DFT results

We ran HSE12s on Sc$_{3}$SbSe$_{2}$ (Immm) (pressurized to 0.5 GPa) and found that its lowest optical phonon at the zone centre (negative if imaginary) is 72.91 cm⁻¹.
We ran PBEsol on germanium dioxide (Pbca) (with the lattice vectors of TiO$_{2}$) and found that its lowest optical phonon at the zone centre (negative if imaginary) is 119.8 cm⁻¹.
When Pt3S2Se4 (P3m1) is calculated with rVV10, the lowest optical phonon at the zone centre (negative if imaginary) is 28.75 cm⁻¹.
When In4Al3P4As3 (R3m) is calculated with PBEsol, the lowest optical phonon at the zone centre (negative if imaginary) is 30.96 cm⁻¹, the mean lattice thermal conductivity at 300 K is 18.16 W/(m K), the lattice thermal conductivity across the c axis at 300 K is 21.55 W/(m K), the lattice thermal conductivity along the c axis at 300 K is 11.37 W/(m K) and the mean lattice thermal conductivity at 300 K with a single isotope of each element is 18.20 W/(m K).
When Fr$_{3}$CsPt$_{2}$H$_{4}$ (Amm2) ((100) biaxial strain, ε = -1.5%) is calculated with PBEsol, the lowest optical phonon at the zone centre (negative if imaginary) is 14.45 cm⁻¹.
When Ba$_{2}$Pd$_{2}$SiGe$_{5}$ (Amm2) (shear strain of +1.2% between the [010] and [100] directions) is calculated with PBEsol, the lowest optical phonon at the zone centre (negative if imaginary) is 83.19 cm⁻¹.
When TeAsBr (P6$_{3}$mc) is calculated with HSE06+D3, the lowest optical phonon at the zone centre (negative if imaginary) is 19.63 cm⁻¹.
We ran PBEsol on SrSiO3 (Pm-3m) and found that its lowest optical phonon at the zone centre (negative if imaginary) is 245.8 cm⁻¹, its mean lattice thermal conductivity at 300 K is 17.12 W/(m K) and its mean lattice thermal conductivity at 300 K with a single isotope of each element is 17.21 W/(m K).
We ran PBEsol on Be3Zn3Se5Te (P3m1) and found that its lowest optical phonon at the zone centre (negative if imaginary) is 31.86 cm⁻¹.
We ran SevenNet-l3i5 (machine-learned potential) on ZrRuRhZn (Pmmm) and found that its lowest optical phonon at the zone centre (negative if imaginary) is 123.5 cm⁻¹.
When Ti$_{2}$GaC (R3m) is calculated with PET-OMat-S (machine-learned potential), the lowest optical phonon at the zone centre (negative if imaginary) is 103.2 cm⁻¹.
We ran PBEsol on Hg$_{2}$Cd$_{2}$Se$_{3}$Te (P$\bar{4}$m2) and found that its lowest optical phonon at the zone centre (negative if imaginary) is 17.24 cm⁻¹.
When Pb$_{2}$SnS$_{3}$ (P2$_{1}$/m) is calculated with PBEsol, the lowest optical phonon at the zone centre (negative if imaginary) is 41.66 cm⁻¹.
When Mo3Pt (P2/m) is calculated with r2SCAN, the lowest optical phonon at the zone centre (negative if imaginary) is 77.33 cm⁻¹.
We ran PBEsol on Al2Tl2SSe3 (P3m1) (-1% biaxial strain in the (0001) plane) and found that its lowest optical phonon at the zone centre (negative if imaginary) is 30.97 cm⁻¹.
We ran SevenNet-l3i5 (machine-learned potential) on Li$_{4}$HfS$_{4}$ (I$\bar{4}$2m) and found that its lowest optical phonon at the zone centre (negative if imaginary) is 118.4 cm⁻¹.
We ran optB88-vdW on HfZrTiS6 (P312) and found that its lowest optical phonon at the zone centre (negative if imaginary) is 55.47 cm⁻¹.
We ran MEAM (force field) on α-titanium (+1% [11$\bar{2}$0] uniaxial strain, lateral dimensions fixed) and found that its lowest optical phonon at the zone centre (negative if imaginary) is 169.8 cm⁻¹.
When Ga$_{3}$AlSb$_{4}$ (Amm2) (+2.4% axial strain in the [001] direction) is calculated with LDA, the lowest optical phonon at the zone centre (negative if imaginary) is 40.41 cm⁻¹.
When MnCuP$_{4}$ (P2/m) is calculated with r2SCAN, the lowest optical phonon at the zone centre (negative if imaginary) is 172.1 cm⁻¹.
We ran LDA on Sc$_{2}$SbBi (P6$_{3}$/mmc) and found that its lowest optical phonon at the zone centre (negative if imaginary) is 59.97 cm⁻¹.
We ran PBEsol on Ag$_{2}$CuAsS$_{4}$ (I$\bar{4}$2m) and found that its lowest optical phonon at the zone centre (negative if imaginary) is 46.96 cm⁻¹.
We ran PET-OMat-S (machine-learned potential) on Y$_{2}$IrSi (Amm2) (+2% axial strain in the [001] direction) and found that its lowest optical phonon at the zone centre (negative if imaginary) is 96.65 cm⁻¹.
We ran r2SCAN on SrNi$_{2}$As$_{2}$ (I4/mmm) ((100) biaxial strain, ε = -1.5%) and found that its lowest optical phonon at the zone centre (negative if imaginary) is -28.67 cm⁻¹.
When scandium digermanide (Cmcm) ((001) biaxial strain, ε$_{∥}$ = +2%, ε$_{⊥}$ = 0) is calculated with PBEsol, the lowest optical phonon at the zone centre (negative if imaginary) is 79.21 cm⁻¹.
When ZrS$_{2}$Br$_{2}$ (C2/m) ((001) biaxial strain, ε = +1%) is calculated with r²SCAN+D3(BJ), the lowest optical phonon at the zone centre (negative if imaginary) is 60.98 cm⁻¹.
We ran PBEsol on Al3BN4 (P-43m) and found that its lowest optical phonon at the zone centre (negative if imaginary) is 331.4 cm⁻¹.
We ran PBEsol on WAg$_{2}$Ni (P4/mmm) and found that its lowest optical phonon at the zone centre (negative if imaginary) is 51.14 cm⁻¹.
When Sr$_{2}$PtO$_{4}$ (Cmmm) (with the lattice vectors of Ca$_{2}$PtO$_{4}$) is calculated with PBEsol, the lowest optical phonon at the zone centre (negative if imaginary) is 49.51 cm⁻¹.
When lanthanum sulfide (R$\bar{3}$) (with the lattice vectors of Lu$_{2}$S$_{3}$) is calculated with PBEsol, the lowest optical phonon at the zone centre (negative if imaginary) is -39.03 cm⁻¹, the mean electronic relative permittivity is 7.314, the long-wavelength refractive index (mean over directions) is 2.704 and the birefringence (extraordinary less ordinary index) is -0.157. Measurements on unstrained La2S3 (γ, Th3P4-defect structure, I-43d) find an electronic permittivity of 7 and a refractive index of 2.8 (at 550 nm).
When NbMoSe$_{3}$Te (P3m1) ((0001) biaxial strain, ε$_{∥}$ = -3%, ε$_{⊥}$ = 0) is calculated with r²SCAN+D3(BJ), the lowest optical phonon at the zone centre (negative if imaginary) is 27.34 cm⁻¹.
When Cu$_{3}$Ni$_{4}$Ge$_{2}$ (P$\bar{3}$m1) is calculated with PBEsol, the lowest optical phonon at the zone centre (negative if imaginary) is 84.84 cm⁻¹.